| formula | case | method | remark | stretching force constant between Pt and Si (the 3 nearest Si) [eV/Å²] | stretching force constant between Pt and Ge (the 3 nearest Ge) [eV/Å²] |
|---|---|---|---|---|---|
| zinc-blende GeSi | platinum interstitial defect (Pt$_{i}$), ordered approximant, zero net defect charge | PBEsol | from a small supercell, whose images affect the defect strongly; rough, as an atom is too loosely held to be harmonic | 5.7 | 5.2 |